Simulation summary

Task: estimate the r2SCAN result for AlN:Li,Si (12.5 and 25 cat%, respectively), layered hexagonal structure with the layers fixed flat (zero stress, one Al₃₀Si₁₂Li₆N₄₈ special quasirandom structure (SQS)) (remark: not checked against measurements).
Answer: ΔE relative to wurtzite 234.7 meV per formula unit

Task: estimate the optB88-vdW//rev-vdW-DF2 result for the reaction SiI2N(CH3)2* → N(CH3)2* + SiI2* on Mo/Si-terminated tetragonal MoSi2(110) (remark: not checked against measurements; an adsorbate has partly split).
Answer: energy of reaction with all species adsorbed separately 0.45 eV

Q: What does PBEsol on HSE06 geometries give for the La–vacancy complex (La_Zr–Va_O) in monoclinic zirconium dioxide in P2₁/c, no. 14 (charge -2, spin 1/2, on the O site with 3 Zr at a mean 2.09 Å, about C1 symmetry, nucleus: Zr with 7 O at 2.11 to 2.26 Å, 3.27 Å from the atom with the most spin) (remark: hardly checked against measurements for such a metal; much of the isotropic part may be the PAW potential's error; the isotropic part is numerically unsure by about 3 MHz; the orbital term is left out, and may be large; the isotropic part lacks core polarization)?
A: The ⁹¹Zr Fermi contact term A_iso is 18.2 MHz.

Q: What does optB88-vdW//rev-vdW-DF2 give for the loss of one H atom from adsorbed H₂O to the Ir(111) surface, leaving OH* and H*, at a PF₃ precoverage of 2.9 per nm² (slab area 1.03 × 10⁻¹⁴ cm² per cell) (remark: not checked against measurements)?
A: The energy of reaction with all species adsorbed separately is 0.28 eV.

Q: What does r2SCAN with semicore states give for an O atom (bonded to 3 Ga at 1.86 to 1.88 Å) in amorphous Ga-Zn-O with Ga:Zn = 5:1 (defect-free, melt-quenched sample 7) (remark: such values missed their lab check; a learned potential made the glass)?
A: The ¹⁷O quadrupolar coupling constant C_Q is 6.20 MHz.

Task: estimate the one-shot HSE06 on r2SCAN+rVV10 orbitals and geometries result for a slab model of the tetragonal HfO₂ (112) surface (P42/nmc, free-standing, 8 cation layers) (1 adsorbed H₂O per face per 36 Å² surface unit cell, indices based on a 3.6 × 3.6 × 5.2 Å unit cell) (remark: this method missed its lab check; it may have no barrier to the lower form; sensitive to the arrangement of H; only metastable; the k-mesh can miss a band edge).
Answer: ionization energy from the bulk VBM averaged over both surfaces 8.54 eV

Q: What does RPBE on rescaled r2SCAN geometries give for an unsupported (010) film with a thickness of 3.22 nm, made of zirconium disilicide (ZrSi₂) in Cmcm, no. 63 (21-atomic-layer slab, Si-terminated on both sides, unrelaxed spacing of 2.14 Å to the subsurface Zr layer) (remark: not checked against measurements)?
A: The excess energy with respect to bulk at 0 K with diamond-cubic silicon as the reference for surplus atoms is 0.115 eV atom⁻¹ and the 0 K surface excess energy per nominal area with a diamond-cubic silicon reservoir for off-stoichiometric atoms is 1.74 J/m^2.

Task: estimate the optB88-vdW//rev-vdW-DF2 result for the reaction Al(CH3CH(CH2)CH3)2(iPr-amd)* → Al(CH3CH(CH2)CH3)(iPr-amd)* + CH3CH(CH2)CH3* on Al-terminated Ni2Al3(10-11) (iPr-amd: N,N'-diisopropylacetamidinate) (remark: the same calculation in rev-vdW-DF2 missed its lab check).
Answer: reaction barrier measured from the adsorbed reactant 0.72 eV and transition-state level on the energy profile, with the gas-phase reactant as zero -1.12 eV

Q: What does r2SCAN give for dissolved Sb in TaN in P-6m2 (rich limits set by the pure elements or spontaneous vacancies, ignoring other compounds) (remark: this method missed its lab check)?
A: The Q (V_Ta mechanism, equilibrium, Ta-rich, from the most stable site) is 6.94 eV and the equilibrium activation energy Q for diffusion via Ta vacancies in the N-rich limit, measured from its lowest-energy site is 4.28 eV.

Task: estimate the r2SCAN+rVV10 result for the reaction Si-C + HCl → Si-Cl + H-C of one molecule with one Si-C bond in hydrogenated amorphous silicon carbide (SiC:H) with 42% H (modelled as Si40C44H60) (at one 1.92 Å bond picked as typical, with the attacked Si bonded to 4 C, and the leaving C to 2 H and 2 Si at angles of 103°, 109° and 120° to the bond, with the molecule beside it, before it reacts) (remark: the glass is a bond-switching model).
Answer: interatomic distance from the attacked Si center to the leaving-group C 1.96 Å, d(Si–Cl) between the attacked atom and the Cl from the molecule 3.51 Å, d(Cl_molecule–H_transferred) 1.30 Å and separation between the departing carbon and the hydrogen being transferred 1.88 Å

Task: estimate the PW6B95-D3(BJ)//ωB97X-D3(BJ) result for the reactant complex of the gas-phase protolysis Ir(hfac)(CO)2 + HCOOH → Ir(HCOO)(CO)2 + Hhfac (singlet; Hhfac: hexafluoroacetylacetone (enol), hfac: hexafluoroacetylacetonate) (remark: not checked against measurements).
Answer: enthalpy at 298 K with respect to the infinitely separated reactants 6.9 kJ/mol

Task: estimate the RPBE//r2SCAN+rVV10 result for the reaction Ga(NMe2)* + F* + HNMe2(g) → Ga(NMe2)2* + HF(g) at a top Ga atom (originally bonded to 3 N and 3 F) on GaN(0001), with three F for every four top Ga atoms (1.40 nm² cell) (remark: not checked against measurements; a state may be metastable; the polar slab has an unscreened field).
Answer: reaction energy for uptake of the ligand 1.19 eV

Q: What does r2SCAN+rVV10 give for the band of the Ge-O stretch of O bonded to Ge and Mo (mixed with the Mo-O stretch of O bonded to Ge and Mo; one mode per cell) at the reacting site after the step O-H* + MoO2Cl2 → O-MoO2Cl* + HCl on Ge(100)-2×1 saturated with one OH and one H per dimer (OH groups aligned on one side of the row) (computational cell 1.3 nm² in area) (remark: not checked against measurements; the product may have lower forms)?
A: The infrared intensity per cell for polarization perpendicular to the surface is 0.8 km/mol.

Q: What does optB86b-vdW on r2SCAN geometries give for Zr diffusion by exchange with a vacancy in divanadium nitride (V₂N) in P-31m, no. 162 (V-site substitutional–vacancy pair, vacancy also on the V site) (remark: not checked against measurements; activation energies built on it missed their lab check)?
A: The migration energy along [001] is 2.58 eV, the upper bound on the 3D migration barrier is 2.63 eV and the energy of the highest solute–vacancy exchange transition state above the lowest-energy solute–vacancy pair is 1.76 eV.

Task: estimate the HISS result for O_i at the a-SiO₂/a-InGaZnO₄ interface (model no. 2) (at a depth of 4.0 Å in amorphous InGaZnO₄ from interface 2, first shell of 2 In + 1 Zn for defect charge +1 and 2 In + 1 Zn for -2) (remark: one site in one model; a metastable level in HSE06; the glass itself may hold the carrier; the defect moves or rebonds away from this site; not converged with the cell's size; its depth differs with its charge; the same calculation in HSE06 missed its lab check).
Answer: E_t − E_v (0/-1), a-InGaZnO₄ 2.70 eV

Q: What does LAK on r2SCAN geometries give for an O atom (bonded to 2 In and 2 Ga at 1.87 to 2.23 Å) in amorphous In-Ga-Zn-O (In:Ga:Zn = 2:3:1) (defect-free, melt-quenched sample 6) (remark: such values missed their lab check; a learned potential made the glass)?
A: The ¹⁷O quadrupolar coupling constant C_Q is 1.19 MHz.

Q: What does LAK on r2SCAN geometries give for an O atom (bonded to 3 In and 1 Zn; 2.95 Å from the defect) at interstitial H (charge -1; as a hydroxyl; nearest metals Zn at 2.5 Å, Ga at 2.7 Å, In at 2.7 Å, Zn at 2.7 Å and In at 2.9 Å) in amorphous In-Ga-Zn-O (In:Ga:Zn = 3:1:1) (remark: such values missed their lab check; a learned potential made the glass; it may ionize in a larger cell; metals trap two of the electrons, and in HSE06 such forms are almost never as stable as charge +1)?
A: The ¹⁷O quadrupolar coupling constant C_Q is -2.10 MHz.

Task: estimate the B2GP-PLYP-D3(BJ)//ωB97X-D3(BJ) result for the gas-phase dissociative ionization e⁻ + In(NH2)(NHtBu)2 → In(NHtBu)2⁺ + NH2 + 2 e⁻ (remark: not checked against measurements).
Answer: 0 K thermochemical threshold energy 8.91 eV

Q: What does DD-PBE0 on HSE06 geometries give for the Mg–Ti complex (Mg_Si–Ti_Si) in 4H-silicon carbide in P6₃mc, no. 186 (4H polytype, charge -1, spin 1/2, on the quasi-cubic site of Si and the quasi-cubic site of Si, about C1 symmetry, nucleus: Ti with 4 C at 1.92 to 2.03 Å, part of the defect, 4.97 Å from the atom with the most spin) (remark: transition-metal guests' couplings missed their lab check; the orbital term is left out, and may be large)?
A: The ⁴⁷Ti anisotropic hyperfine coupling b (A∥ = a + 2b) is 0.57 MHz.

Q: What does ωB97M-V/SMD//B3LYP-D4 give for the aqueous cleavage of the Si-Si bond of SiF3-Si(GeH3)3 (a cluster model of SiGe) by water (3 further explicit waters, in pure water, associative path) (remark: this method missed its lab check)?
A: The maximum Gibbs energy rise from the reactants or any minimum to a later transition state at 25 °C is 78.0 kJ/mol and the log10 of the per-bond transition state theory rate in s⁻¹ at 25 °C in pure H2O is -0.9.

Q: What does LAK on r2SCAN geometries give for a Ga atom (neighbours O at 1.90, 1.91, 1.94, 1.94 and 1.94 Å; nearest metal Ga at 2.88 Å; 2.41 Å from the defect) at interstitial H (charge +1; as a hydroxyl; nearest metals Zn at 2.3 Å, Ga at 2.4 Å, Ga at 2.9 Å, Zn at 3.0 Å and Ga at 3.1 Å) in amorphous Ga-Zn oxide (Ga:Zn = 2:1) (remark: such values missed their lab check; a learned potential made the glass; includes a lasting rearrangement of the glass)?
A: The C_Q(⁷¹Ga) is -12.7 MHz and the electric-field-gradient (EFG) asymmetry η is 0.75.

Q: What does r2SCAN with half a core hole give for an O atom (neighbours Ga at 1.81 Å (which has 4 O), In at 2.06 Å (5 O), In at 2.11 Å (6 O); 2.13 Å from the defect) at an O vacancy (charge +2; the missing O was bonded to 1 In, 1 Ga and 1 Zn; nearest metals Ga at 2.4 Å, In at 2.5 Å, Zn at 2.6 Å, Ga at 2.8 Å and Zn at 3.3 Å) in amorphous InGaZnO₄ with a low mass density of 5.24 g cm⁻³ (broadened by 1 eV, energy scale aligned to the experimental peak of ZnO) (remark: not checked against measurements; a learned potential made the glass)?
A: The absolute height of the 1st of 3 peaks in the oxygen K-edge absorption spectrum is 1.01 Mb, the maximum cross-section σ_max of O K-edge absorption peak 2 of 3 is 1.19 Mb and the σ_peak (O K-edge XAS, peak 3 of 3) is 0.64 Mb.

Q: What does DD-r2SCAN give for the Ge–N complex (Ge_Si–Nᵢ) in diamond cubic silicon (total magnetic moment 1 μB for q = 0 and 0 μB for q = -1, metastable configuration at q = -1) (remark: such values missed their lab check)?
A: The emission FWHM at 0 K for hole capture in charge state -1 is 0.15 eV.

Q: What does LAK on r2SCAN geometries give for an In atom (bonded to 5 O; 2.96 Å from the defect) at an O vacancy with one H 2.0 Å away (charge -1; as H on metal; the missing O was bonded to 3 In and 1 Zn; the metals nearest to the vacant site are Zn at 1.5 Å, In at 2.0 Å, In at 2.3 Å, In at 2.8 Å and In at 3.0 Å) in amorphous In-Zn-O with In:Zn = 1:1 (remark: such values missed their lab check, which had only other elements; a learned potential made the glass; it may ionize in a larger cell; metals trap two of the electrons, and in HSE06 such forms are almost never as stable as charge +1)?
A: The indium-115 quadrupolar coupling C_Q is -82 MHz.